oxygen interstitial (O_i) in a-In-Ga-Zn-O with In:Ga:Zn = 2:3:1, site where it relaxes to a peroxide ion in the 0 charge state, with one O coordinated to In at 2.10 and 2.13 Å and the other to Ga at 1.91 Å and In at 2.33 Å by HISS (remark: a learned potential made the glass; not checked against measurements, and a related check on crystals missed; one site in one model) => transition level below conduction band (0/-2) 1.35 eV, transition level above valence band (0/-2) 2.36 eV
β-Ga2O3 (C2/m) with Cl on 1.67% of the O sites (9.5×10²⁰ cm⁻³), periodic array of neutral dopants, site beside 3 Ga (1 of them tetrahedral), at the undoped r2SCAN lattice, no spin-orbit coupling by r2SCAN (remark: the same calculation in HSE06 missed its lab check) => calculated change in the band gap (undoped host with as many electrons in jellium) -0.012 eV, rise of the absorption edge (undoped host with as many electrons in jellium) 1.039 eV, optical effective mass (undoped host with as many electrons in jellium) 0.425 m_e, unscreened plasma energy (undoped host with as many electrons in jellium) 1.76 eV